First-principles data

A neutral vacant Sb site (site 1 of 2) in GaAl$_3$Sb$_2$As$_2$ (Pm, No. 6) (32-atom supercell) was studied in PBEsol+D3 (remark: doubtful: the moment doesn't fit the electron count, so bands are partly filled on this k-mesh), where its total magnetic moment per cell equals 0.859 μB and its maximum local spin moment equals 0.129 μB.

Within optB86b-vdW, the CoCuAl (110) surface (F$\bar{4}$3m, No. 216) (film thickness 5.8 Å) is found to have a DOS near E$_F$ (about ±0.2 eV) of 1.235 states/eV per atom.

Within GGA-PBEsol, the MgZnO$_2$ (11$\bar{2}$0) surface (R3m, No. 160) (film thickness 8.1 Å) is found to have a γ$_{surf}$ of 1.22 J/m².

Within PBE+rVV10L, a neutral O interstitial in InScO3 (P63/mmc) (30-atom cell) is found to have a calculated largest energy gap near the Fermi level of 2.021 eV and a calculated gap between the highest occupied and lowest unoccupied levels of 2.021 eV.

Within MACE-MPA-0 (machine-learned potential), Si$_6$BiGe$_5$ (P1, No. 1) (dopants close together) is found to have a pair interaction energy (negative = attractive) of -0.047 eV.

the WMo (100) surface (Cmmm, No. 65) (film thickness 7.9 Å) was studied in EAM (force field), where its γ$_{surf}$ equals 2.77 J/m².

the Ru$_2$P (111) surface (Fm$\bar{3}$m, No. 225) (film thickness 6.3 Å) was studied in vdW-DF, where its DOS near E$_F$ (about ±0.2 eV) equals 1.457 states/eV per atom.

Within r²SCAN, a substitutional Ga impurity at the Si site in HfSiC$_2$ (P6$_3$mc, No. 186) (biaxially strained by +0.8% in the ordered crystal's own (0001) plane, 1 out of 8) is found to have a substitution energy of 1.69 eV.